Simulation summary

Crystal & Case & Theory & Remark & Shortest B–Cl bond [Å] & Length of the longest boron–chlorine bond [Å] & B–O(surf) bond length [Å] & z − z(top heavy atom of the adsorbate-free surface) [Å] \\
\hline
AlN(10$\bar{1}$0) slab with each top Al terminated by a single OH and each top N by a single H & B atom (bonded to 3 Cl, and to O of the surface) of intact adsorbed BCl3, 1.08 nm⁻² coverage & r²SCAN+rVV10 & the surface is metastable, as it has a lower form; a bond of the surface opens & 1.89 & 1.92 & 1.37 & 1.2 \\